Simulation summary

We ran r2SCAN meta-GGA on tetragonal Tl₂Zn₄NbTa [P4/mmm] (m/n superlattice, m = 1, n = 1) and found that its calculated density is 11.47 g/cm^3, its average nearest-neighbor distance is 2.877 Å, its lattice constant a is 4.122 Å, its cell length c is 8.046 Å, its mean bond length at the Nb site for 12-fold coordination is 2.895 Å and its mean bond length at the Ta site for 12-fold coordination is 2.888 Å.
When orthorhombic Ir₁₀TiTa [Pmmm] (m/n superlattice, m = 1, n = 1) is calculated with r2SCAN meta-GGA, the calculated density is 20.46 g/cm^3, the average nearest-neighbor distance is 2.710 Å, the lattice constant a is 3.869 Å, the cell parameter along the b axis is 3.876 Å, the cell length c is 11.64 Å and the mean bond length at the Ti site for 12-fold coordination is 2.728 Å.
We ran r2SCAN meta-GGA on Ag2Ga [Cmcm] and found that its calculated density is 9.350 g/cm^3, its average nearest-neighbor distance is 2.823 Å, its lattice constant a is 8.685 Å, its cell parameter along the b axis is 5.042 Å, its cell length c is 4.631 Å and its mean bond length at the Ga site for 12-fold coordination is 2.876 Å.
When orthorhombic In₂Mg₄Rh₃Pt₃ [Pmma] (m/n superlattice, m = 2, n = 2) is calculated with r2SCAN meta-GGA, the calculated density is 10.76 g/cm^3, the average nearest-neighbor distance is 2.690 Å, the lattice constant a is 4.411 Å, the cell parameter along the b axis is 9.685 Å, the cell length c is 8.825 Å and the mean bond length at the Rh site for 8-fold coordination is 2.720 Å.
We ran HSE06 hybrid DFT on monoclinic ZrCeSr₂N₄ [P2/c] (m/n superlattice, m = 2, n = 2) and found that its calculated density is 6.141 g/cm^3, its average nearest-neighbor distance is 2.361 Å, its lattice constant a is 6.268 Å, its cell parameter along the b axis is 6.981 Å, its cell length c is 6.039 Å and its angle β between the conventional lattice vectors a and c is 108.8 deg.
We ran DFT (PBEsol) on monoclinic ordered Ba₀.₅Sr₀.₅O₄ [P2/m] (m/n superlattice, m = 2, n = 2) (remark: doubtful: the cells may differ in a second way, such as a distortion that only some of them made, so their differences needn't come from the stated change) and found that its calculated density is 3.524 g/cm^3, its average nearest-neighbor distance is 1.613 Å, its lattice constant a is 6.502 Å, its cell parameter along the b axis is 3.593 Å, its cell length c is 14.32 Å and its angle β between the conventional lattice vectors a and c is 96.29 deg.
We ran r²SCAN+rVV10 on GeIBr [P3m1] (3 + 3 superlattice) and found that its calculated density is 4.790 g/cm^3, its average nearest-neighbor distance is 2.900 Å, its lattice constant a is 4.121 Å, its cell length c is 19.76 Å, its mean bond length at the I site for 3-fold coordination is 2.982 Å and its mean bond length at the Br site for 3-fold coordination is 2.836 Å.
We ran r2SCAN meta-GGA on PtGe2 [Fm-3m] and found that its calculated density is 10.39 g/cm^3, its average nearest-neighbor distance is 2.604 Å, its lattice constant a is 6.014 Å and its mean bond length at the Ge site for 4-fold coordination is 2.604 Å.
We ran r2SCAN meta-GGA on Hf2InC [R-3m] and found that its calculated density is 11.43 g/cm^3, its average nearest-neighbor distance is 2.484 Å, its lattice constant a is 3.314 Å, its cell length c is 22.16 Å and its mean bond length at the In site for 12-fold coordination is 3.221 Å. When Hf2InC (P63/mmc) is measured, the density is 11.57 g/cm³ (theoretical density from lattice parameters).
When trigonal GaAlCu₃NiHf₂ [P3m1] (m/n superlattice, m = 3, n = 3) is calculated with r2SCAN meta-GGA, the calculated density is 9.950 g/cm^3, the average nearest-neighbor distance is 2.516 Å, the lattice constant a is 4.140 Å, the cell length c is 23.71 Å, the mean bond length at the Al site for 6-fold coordination is 2.488 Å and the mean bond length at the Ga site for 6-fold coordination is 2.490 Å.
We ran r2SCAN meta-GGA on tetragonal GaAuCu₂Se₂S₂ [P-42m] (m/n superlattice, m = 2, n = 2) and found that its calculated density is 6.207 g/cm^3, its average nearest-neighbor distance is 2.337 Å, its lattice constant a is 5.516 Å, its cell length c is 10.83 Å, its mean bond length at the Se site for 4-fold coordination is 2.437 Å and its mean bond length at the S site for 4-fold coordination is 2.318 Å.
We ran r2SCAN meta-GGA on orthorhombic CuCoF₄ [Cmmm] (m/n superlattice, m = 1, n = 1) and found that its calculated density is 4.859 g/cm^3, its average nearest-neighbor distance is 1.929 Å, its lattice constant a is 6.364 Å, its cell parameter along the b axis is 6.550 Å, its cell length c is 3.254 Å and its mean bond length at the Cu site for 6-fold coordination is 2.036 Å.